Simulation summary

AlFI3* → AlI3* + F* on Al/Rh-terminated RhAl(110); harmonic transition-state theory on r²SCAN+rVV10//rev-vdW-DF2 (remark: the same calculation in rev-vdW-DF2 missed its lab check on barriers; an adsorbate has partly split; only an estimate, as no saddle converged; further bonds break past the saddle); log10 k_fwd (s⁻¹) at 200 °C -1.4; log10 k_fwd (s⁻¹) at 300 °C 1.1; log10 k_fwd (s⁻¹) at 400 °C 2.9
orthorhombic Sb2Se3 in Pnma, Y_Sb, Wyckoff position 4c, coordinated by 6 Se at an average distance of 2.95 Å; DD-RSH-CAM; nearest-neighbour distance dNN of Y (neighbour: Se), charge +2 2.85 Å; Y displacement from the ideal lattice site, charge state +2 0.71 Å; nearest-neighbour distance dNN of Y (neighbour: Se), charge 0 2.87 Å; Y displacement from the ideal lattice site, charge state 0 0.39 Å; nearest-neighbour distance dNN of Y (neighbour: Se), charge -2 2.83 Å; Y displacement from the ideal lattice site, charge state -2 0.40 Å
CuAl in C2/m, (100)-oriented surface, outer planes as cut: Al/Al/Cu/Cu at depths of 0.0/0.3/1.2/1.3 Å, axes: 12.1 × 4.1 × 6.9 Å; rev-vdW-DF2 (remark: not checked against measurements); surface energy σ (at mid-range chemical potentials) 1.6 J/m²; surface energy σ (Al-poor limit) 1.6 J/m²; surface energy σ (Al-rich limit) 1.5 J/m²
a-InGaZnO (In:Ga:Zn = 2:1:1), O atom (bonded to 1 Ga and 2 Zn at 1.81 to 1.98 Å), pristine, quenched model 3; HSE06 on r²SCAN geometries (remark: such values missed their lab check; a learned potential made the glass; the sign means little, as η is near 1); ¹⁷O C_Q 4.41 MHz
osbornite (TiN), F_i, at the energy minimum of the migration path; DFT-PBEsol (remark: not checked against measurements); defect relaxation volume 12.2 Å^3
bixbyite In2O3 in Ia-3, H_i–C_O, charge +1, atom: O with 1 C at 1.50 Å and 2 In at 2.19 to 2.21 Å, 1.5 Å from the defect; r²SCAN ΔSCF (remark: such values missed their lab check); O 1s core-level shift relative to the perfect crystal 1.30 eV; O 1s initial-state CLS vs. defect-free bulk 1.12 eV; screening contribution to the O 1s binding-energy shift with respect to the pristine crystal 0.18 eV
Hf0.5Zr0.5O2:Ce (Pca2₁, Ce on 6.25% of cation sites), (001) thin film, in-plane biaxial strain -2%, one Hf15Zr15Ce2O64 quasirandom supercell, homogeneous ferroelectric switching along the Pbcm path in which O²⁻ penetrates the cation planes; DFT-PBEsol (remark: the same calculation in r2SCAN+rVV10 missed its lab check; real films switch at far lower fields); theoretical intrinsic coercivity from the steepest slope of the polarization-reversal path, forward 18.4 MV/cm; intrinsic coercive field from max. dE/dP along the path, backward switching 18.3 MV/cm
monoclinic HfO2, W_Hf–C_O, charge state -2, 4-fold coordinated O site, C1 symmetry; DFT-r2SCAN; C-W bond distance at the defect site 2.020 Å; total spin magnetic moment 2 μ_B